wurtzite GaN (P63mc), Fe on Ga's site next to interstitial N, charge +1, spin 5/2, about C1 symmetry by DD-PBE0 on HSE06 geometries (remark: a state with opposed spins is lower; not HSE06's ground state) → total net spin on iron atoms 3.62 electrons, total net spin on gallium atoms 0.14 electrons, total net spin on nitrogen atoms 1.23 electrons
beta-gallium(III) oxide, complex of an iron atom occupying a gallium lattice site and a lithium atom occupying a gallium lattice site, q = 0, S = 5/2, 4-fold and 6-fold coordinated Ga sites with mean O–Ga distances of 1.84 and 2.00 Å, approximate C1 symmetry by DD-PBE0 on HSE06 geometries → total net spin on iron atoms 3.58 electrons, total net spin on gallium atoms 0.02 electrons, total net spin on lithium atoms 0.00 electrons, total net spin on oxygen atoms 1.41 electrons